Simulation summary

At the PBEsol level, orthorhombic titanium dinitride (Pnnm) shows an atomic volume of 9.5 A^3/atom. At the OFR2 level, rhombohedral yttrium carbide (Y3C) (R-3m) (at a pressure of 1.5 GPa) shows an atomic volume of 24.4 A^3/atom.